Relaxed structures from a DFT study of Al(N(CH3)2)3Cl adsorbed on Al/Cu-terminated θ-CuAl2(101)

They can include metastable forms and reference structures, such as a clean host or a free molecule. Learned potentials proposed many of the starting structures, and made any amorphous part.

A slab (Al65C6ClCu32H18N3), relaxed in rev-vdW-DF2 with the first 40 atoms held:
125
Lattice="14.366 0 0 -5.9777 13.0633 0 0 0 25" pbc="T T F"
Al 4.841 0.175 6
Al 9.481 1.808 6
Al -0.245 3.441 6
Al 4.395 5.074 6
Al 9.035 6.707 6
Al -0.691 8.339 6
Al 3.949 9.972 6
Al 8.589 11.605 6
Cu 0.677 1.055 6.348
Cu 5.317 2.688 6.348
Cu 9.958 4.321 6.348
Cu 0.232 5.954 6.348
Cu 4.872 7.587 6.348
Cu 9.512 9.22 6.348
Cu -0.214 10.852 6.348
Cu 4.426 12.485 6.348
Al 12.49 0.901 6.696
Al 2.764 2.534 6.696
Al 7.404 4.167 6.696
Al -2.322 5.8 6.696
Al 2.318 7.433 6.696
Al 6.958 9.066 6.696
Al -2.768 10.699 6.696
Al 1.872 12.332 6.696
Al 7.045 1.556 7.896
Al 11.685 3.189 7.896
Al 1.959 4.822 7.896
Al 6.599 6.455 7.896
Al -3.127 8.088 7.896
Al 1.513 9.721 7.896
Al 6.153 11.353 7.896
Al -3.573 12.986 7.896
Cu 4.492 1.402 8.244
Cu 9.132 3.035 8.244
Cu -0.594 4.668 8.244
Cu 4.046 6.301 8.244
Cu 8.686 7.934 8.244
Cu -1.04 9.567 8.244
Cu 3.6 11.2 8.244
Cu 8.24 12.833 8.244
Al 10.026 0.636 8.572
Al 0.254 2.27 8.578
Al 4.945 3.924 8.568
Al 9.592 5.547 8.585
Al -0.127 7.171 8.606
Al 4.51 8.819 8.579
Al 9.135 10.45 8.594
Al -0.587 12.086 8.593
Al 2.713 2.488 9.598
Al 12.447 0.854 9.736
Al 7.379 4.124 9.737
Al -2.338 5.755 9.749
Al 2.319 7.404 9.748
Al -2.789 10.65 9.735
Al 6.941 9.027 9.771
Al 1.857 12.268 9.768
Cu 8.274 1.713 10.132
Cu 7.817 6.628 10.144
Cu 7.392 11.553 10.148
Cu 3.613 0.121 10.171
Cu -1.45 3.338 10.182
Cu 3.172 5.034 10.168
Cu -1.904 8.26 10.152
Cu 2.739 9.887 10.154
Al 5.771 1.501 10.479
Al 10.329 3.166 10.488
Al 0.608 4.71 10.524
Al 5.256 6.473 10.518
Al 9.898 8.067 10.526
Al 0.204 9.649 10.51
Al 4.829 11.304 10.5
Al 1.016 0.144 10.703
Al 4.916 3.854 11.517
Al 9.937 0.554 11.647
Al -0.221 7.095 11.649
Al 9.09 10.432 11.61
Al -0.642 11.98 11.641
Al 9.486 5.494 11.674
Al 4.412 8.763 11.707
Cu 2.364 3.49 11.828
Cu 7.435 0.332 12.046
Cu 11.991 1.973 11.999
Cu 6.966 5.244 12.027
Cu -2.76 6.894 12.037
Cu 1.911 8.449 12.035
Cu 6.551 10.151 12.031
Cu -3.186 11.8 11.971
Al 0.179 2.305 12.22
Al 3.517 1.436 12.329
Al 7.588 2.892 12.299
Al 11.998 4.504 12.265
Al -2.762 9.412 12.338
Al 6.486 12.661 12.305
Al 2.203 6.002 12.405
Al 6.946 7.751 12.356
Al 1.883 10.982 12.359
H 4.505 5.231 14.082
H 0.864 0.306 14.183
N 0.366 2.384 14.244
H 5.115 3.196 14.223
N 3.651 1.629 14.278
N 2.365 5.267 14.266
Al 2.2 3.151 14.401
H 5.772 1.577 14.556
H -0.696 4.208 14.554
H -3.272 12.802 14.646
C 3.729 5.653 14.742
H 0.366 5.874 14.74
H 3.841 6.752 14.723
H 13.606 0.67 14.802
C 0.29 1.01 14.804
C 4.919 2.25 14.75
H 12.729 2.735 14.869
C -0.639 3.195 14.974
H -1.545 12.865 15.033
C 3.492 0.378 15.067
C 1.387 5.998 15.127
H 1.616 7.078 15.115
H 0.668 0.985 15.839
H 4.857 2.456 15.831
H 3.894 5.299 15.771
H -0.379 3.264 16.042
H 3.255 0.613 16.116
H 1.434 5.63 16.162
Cl 2.326 3.183 16.627

A slab (Al65C6ClCu32H18N3), relaxed in rev-vdW-DF2 with the first 40 atoms held:
125
Lattice="14.366 0 0 -5.9777 13.0633 0 0 0 25" pbc="T T F"
Al 4.841 0.175 6
Al 9.481 1.808 6
Al -0.245 3.441 6
Al 4.395 5.074 6
Al 9.035 6.707 6
Al -0.691 8.339 6
Al 3.949 9.972 6
Al 8.589 11.605 6
Cu 0.677 1.055 6.348
Cu 5.317 2.688 6.348
Cu 9.958 4.321 6.348
Cu 0.232 5.954 6.348
Cu 4.872 7.587 6.348
Cu 9.512 9.22 6.348
Cu -0.214 10.852 6.348
Cu 4.426 12.485 6.348
Al 12.49 0.901 6.696
Al 2.764 2.534 6.696
Al 7.404 4.167 6.696
Al -2.322 5.8 6.696
Al 2.318 7.433 6.696
Al 6.958 9.066 6.696
Al -2.768 10.699 6.696
Al 1.872 12.332 6.696
Al 7.045 1.556 7.896
Al 11.685 3.189 7.896
Al 1.959 4.822 7.896
Al 6.599 6.455 7.896
Al -3.127 8.088 7.896
Al 1.513 9.721 7.896
Al 6.153 11.353 7.896
Al -3.573 12.986 7.896
Cu 4.492 1.402 8.244
Cu 9.132 3.035 8.244
Cu -0.594 4.668 8.244
Cu 4.046 6.301 8.244
Cu 8.686 7.934 8.244
Cu -1.04 9.567 8.244
Cu 3.6 11.2 8.244
Cu 8.24 12.833 8.244
Al 10.027 0.655 8.583
Al 0.26 2.288 8.577
Al 4.945 3.925 8.597
Al 9.584 5.53 8.601
Al -0.118 7.176 8.597
Al 4.507 8.818 8.578
Al 9.142 10.436 8.599
Al -0.574 12.076 8.581
Al 12.469 0.841 9.73
Al 2.733 2.464 9.688
Al -2.362 5.76 9.749
Al -2.765 10.647 9.741
Al 7.387 4.115 9.772
Al 2.309 7.399 9.765
Al 6.935 9 9.77
Al 1.845 12.286 9.755
Cu 3.635 0.09 10.132
Cu 8.274 1.725 10.146
Cu 7.827 6.619 10.149
Cu -1.861 8.237 10.133
Cu 2.73 9.897 10.135
Cu 7.371 11.507 10.145
Cu 3.191 5.045 10.247
Cu -1.45 3.444 10.293
Al 0.706 4.731 10.388
Al 5.723 1.514 10.514
Al 5.291 6.432 10.513
Al 9.924 8.023 10.493
Al 0.173 9.692 10.5
Al 4.824 11.303 10.515
Al -4.874 12.852 10.485
Al 10.377 3.178 10.556
Al 0.259 2.095 11.517
Al 4.92 3.84 11.613
Al 4.407 8.74 11.64
Al 9.951 0.568 11.652
Al 9.57 5.47 11.665
Al 9.05 10.345 11.673
Al -0.657 12.022 11.656
Cu 2.353 3.507 11.918
Cu 7.428 0.346 12.039
Cu 12.085 1.887 11.96
Cu -2.739 6.865 11.985
Cu 1.85 8.529 11.983
Cu 6.53 10.117 12.041
Cu -3.18 11.756 12.026
Cu 7.008 5.244 12.053
Al -2.779 9.396 12.249
Al 2.762 1.157 12.32
Al 7.434 2.852 12.347
Al 1.902 11.023 12.325
Al -1.172 4.985 12.381
Al 1.93 6.114 12.407
Al 6.952 7.737 12.353
Al 6.496 12.595 12.36
Al -0.454 7.726 12.605
H 0.587 3.07 14.178
H -1.047 2.439 14.431
H 2.314 3.712 14.412
N -0.939 4.565 14.362
N 2.104 5.854 14.43
H 2.709 7.913 14.53
H 11.46 5.4 14.616
C -0.349 3.243 14.722
H 11.545 3.634 14.708
H 3.817 4.608 14.651
H -2.576 7.234 14.742
N -0.503 7.772 14.669
H 1.232 9.027 14.74
H 4.011 6.741 14.767
C 2.745 4.592 14.904
C 12.065 4.566 14.989
Al 0.236 6.006 15.02
C 2.953 6.951 14.995
H -0.29 9.832 15.132
H -2.23 8.911 15.168
C -1.864 7.876 15.271
C 0.279 8.896 15.26
H -0.168 3.177 15.808
H 2.64 4.491 15.997
H 12.14 4.615 16.088
H 2.832 7.016 16.089
H -1.839 7.616 16.343
H 0.454 8.734 16.337
Cl 0.295 5.774 17.163

A slab (Al65C6ClCu32H18N3), relaxed in rev-vdW-DF2 with the first 40 atoms held:
125
Lattice="14.366 0 0 -5.9777 13.0633 0 0 0 25" pbc="T T F"
Al 4.841 0.175 6
Al 9.481 1.808 6
Al -0.245 3.441 6
Al 4.395 5.074 6
Al 9.035 6.707 6
Al -0.691 8.339 6
Al 3.949 9.972 6
Al 8.589 11.605 6
Cu 0.677 1.055 6.348
Cu 5.317 2.688 6.348
Cu 9.958 4.321 6.348
Cu 0.232 5.954 6.348
Cu 4.872 7.587 6.348
Cu 9.512 9.22 6.348
Cu -0.214 10.852 6.348
Cu 4.426 12.485 6.348
Al 12.49 0.901 6.696
Al 2.764 2.534 6.696
Al 7.404 4.167 6.696
Al -2.322 5.8 6.696
Al 2.318 7.433 6.696
Al 6.958 9.066 6.696
Al -2.768 10.699 6.696
Al 1.872 12.332 6.696
Al 7.045 1.556 7.896
Al 11.685 3.189 7.896
Al 1.959 4.822 7.896
Al 6.599 6.455 7.896
Al -3.127 8.088 7.896
Al 1.513 9.721 7.896
Al 6.153 11.353 7.896
Al -3.573 12.986 7.896
Cu 4.492 1.402 8.244
Cu 9.132 3.035 8.244
Cu -0.594 4.668 8.244
Cu 4.046 6.301 8.244
Cu 8.686 7.934 8.244
Cu -1.04 9.567 8.244
Cu 3.6 11.2 8.244
Cu 8.24 12.833 8.244
Al 10.027 0.662 8.584
Al 0.32 2.278 8.575
Al 4.969 3.904 8.608
Al 9.586 5.553 8.574
Al -0.15 7.175 8.585
Al 4.494 8.821 8.597
Al 9.138 10.44 8.579
Al -0.618 12.069 8.567
Al 12.458 0.865 9.7
Al 2.301 7.377 9.741
Al 1.843 12.3 9.655
Al 2.742 2.488 9.76
Al 7.422 4.121 9.773
Al -2.358 5.752 9.751
Al 6.936 9.008 9.76
Al -2.805 10.64 9.765
Cu 3.604 0.108 10.143
Cu -1.444 3.367 10.125
Cu 3.183 4.995 10.142
Cu -1.911 8.257 10.15
Cu 7.358 11.512 10.111
Cu 8.315 1.751 10.23
Cu 7.828 6.618 10.162
Cu 2.747 9.94 10.212
Al 5.711 1.547 10.462
Al 0.631 4.799 10.504
Al 5.293 6.412 10.504
Al 9.898 8.051 10.514
Al 0.182 9.65 10.519
Al -4.915 12.946 10.482
Al 10.373 3.1 10.564
Al 4.746 11.498 10.649
Al -0.672 12.009 11.505
Al 0.232 2.219 11.636
Al 4.853 3.88 11.637
Al 4.452 8.752 11.62
Al 9.521 5.457 11.658
Al -0.226 7.1 11.665
Al 9.052 10.389 11.659
Cu 7.412 0.286 11.866
Cu 12.118 1.988 11.991
Cu 2.333 3.608 12.031
Cu 7.011 5.181 12.044
Cu -2.755 6.88 12.037
Cu 1.903 8.473 11.978
Cu 6.534 10.158 12.015
Cu -3.199 11.772 12.028
Al 9.943 0.628 12.194
Al 6.763 12.717 12.232
Al 2.669 1.197 12.328
Al 12.102 4.504 12.315
Al 2.315 6.105 12.35
Al 6.95 7.738 12.351
Al -2.811 9.378 12.352
Al 1.755 11.039 12.409
Al 7.16 2.734 12.518
H 5.176 0.831 13.844
N 9.829 0.659 14.236
H 9.668 2.789 14.205
H -0.492 11.705 14.317
N 6.885 2.004 14.38
N 1.609 11.26 14.371
H 4.696 11.767 14.397
Al 7.947 0.243 14.537
H 4.79 2.462 14.456
C 5.464 1.597 14.581
H 11.268 2.17 14.635
H -0.102 9.993 14.615
H 3.479 10.276 14.732
H 11.769 0.026 14.835
C 10.186 1.998 14.768
C 0.209 11.03 14.833
C 4.746 12.742 14.898
H 2.04 9.306 15.091
C 2.465 10.323 15.15
H 6.376 3.88 15.247
H 8.117 3.54 15.251
C 7.13 3.086 15.383
H 5.324 1.193 15.599
H 9.936 2.076 15.839
H 0.136 11.208 15.917
H 4.48 12.625 15.962
H 2.517 10.632 16.204
H 7.052 2.684 16.404
Cl 7.836 0.183 16.752

A slab (Al65C6ClCu32H18N3), relaxed in rev-vdW-DF2 with the first 40 atoms held:
125
Lattice="14.366 0 0 -5.9777 13.0633 0 0 0 25" pbc="T T F"
Al 4.841 0.175 6
Al 9.481 1.808 6
Al -0.245 3.441 6
Al 4.395 5.074 6
Al 9.035 6.707 6
Al -0.691 8.339 6
Al 3.949 9.972 6
Al 8.589 11.605 6
Cu 0.677 1.055 6.348
Cu 5.317 2.688 6.348
Cu 9.958 4.321 6.348
Cu 0.232 5.954 6.348
Cu 4.872 7.587 6.348
Cu 9.512 9.22 6.348
Cu -0.214 10.852 6.348
Cu 4.426 12.485 6.348
Al 12.49 0.901 6.696
Al 2.764 2.534 6.696
Al 7.404 4.167 6.696
Al -2.322 5.8 6.696
Al 2.318 7.433 6.696
Al 6.958 9.066 6.696
Al -2.768 10.699 6.696
Al 1.872 12.332 6.696
Al 7.045 1.556 7.896
Al 11.685 3.189 7.896
Al 1.959 4.822 7.896
Al 6.599 6.455 7.896
Al -3.127 8.088 7.896
Al 1.513 9.721 7.896
Al 6.153 11.353 7.896
Al -3.573 12.986 7.896
Cu 4.492 1.402 8.244
Cu 9.132 3.035 8.244
Cu -0.594 4.668 8.244
Cu 4.046 6.301 8.244
Cu 8.686 7.934 8.244
Cu -1.04 9.567 8.244
Cu 3.6 11.2 8.244
Cu 8.24 12.833 8.244
Al 10.035 0.649 8.58
Al 0.31 2.281 8.583
Al 4.954 3.901 8.589
Al 9.583 5.548 8.581
Al -0.129 7.18 8.585
Al 4.447 8.826 8.626
Al 9.152 10.439 8.572
Al -0.567 12.062 8.619
Al 12.462 0.857 9.737
Al 6.917 9.033 9.707
Al 1.877 12.287 9.748
Al 2.751 2.472 9.761
Al 7.382 4.148 9.751
Al -2.35 5.739 9.752
Al 2.279 7.418 9.812
Al -2.789 10.642 9.76
Cu 3.647 0.087 10.147
Cu 8.272 1.767 10.113
Cu -1.462 3.349 10.144
Cu 3.204 4.992 10.108
Cu 7.798 6.636 10.117
Cu 7.389 11.528 10.122
Cu -1.902 8.264 10.153
Cu 2.77 9.855 10.399
Al 5.71 1.587 10.482
Al 10.351 3.189 10.505
Al 0.663 4.692 10.463
Al 9.906 8.045 10.478
Al -4.881 12.947 10.502
Al 5.175 6.616 10.645
Al 0.212 9.679 10.562
Al 4.83 11.259 10.581
Al -0.211 7.012 11.501
Al 9.973 0.595 11.568
Al 4.878 3.901 11.642
Al 9.075 10.382 11.624
Al -0.584 12.047 11.634
Al 0.222 2.183 11.672
Al 9.487 5.493 11.669
Cu 7.412 0.459 11.96
Cu 12.051 1.99 12.031
Cu 2.361 3.558 12.025
Cu 6.96 5.302 12.02
Cu -2.755 6.862 12.019
Cu 6.581 10.176 12.012
Cu -3.152 11.761 12.031
Al 2.331 6.029 12.217
Al 7.197 7.833 12.248
Al 7.425 2.922 12.34
Cu 1.795 8.457 12.279
Al 4.475 8.776 12.336
Al -2.869 9.353 12.329
Al 6.632 12.696 12.29
Al 2.783 1.188 12.356
Al 12.032 4.482 12.36
Al 2.078 11.237 12.422
H -0.174 9.995 13.895
H 4.499 11.747 14.015
H -0.882 8.393 14.136
H 3.798 6.646 14.295
N 1.217 8.451 14.409
N 4.392 8.706 14.435
N 2.452 11.259 14.432
H 9.454 0.068 14.454
H 0.3 6.531 14.544
C -0.11 9.088 14.512
H 5.519 6.903 14.623
H 5.689 10.403 14.733
C 3.682 12.07 14.673
H 1.268 12.992 14.803
C 4.507 7.276 14.853
H 6.46 8.831 14.941
Al 2.691 9.437 15.024
H 1.999 6.557 15.064
C 1.067 7.133 15.065
C 5.531 9.393 15.123
H 0.405 11.466 15.094
C 1.372 11.966 15.194
H -0.37 9.331 15.561
H 3.998 11.988 15.728
H 4.327 7.165 15.936
H 0.749 7.265 16.114
H 5.352 9.435 16.21
H 1.641 12.007 16.261
Cl 2.724 9.449 17.18
